| formula | space group | theory | result |
|---|---|---|---|
| Ni$_2$Al$_5$ | No. 166 | PBEsol | density of states within about 0.2 eV of the Fermi energy 0.393 states/eV per atom |
| HgS | Cmcm | rev-vdW-DF2 | density of states within about 0.2 eV of the Fermi energy 0.353 states/eV per atom; average band velocity magnitude at E$_F$ 6.667 10⁵ m/s |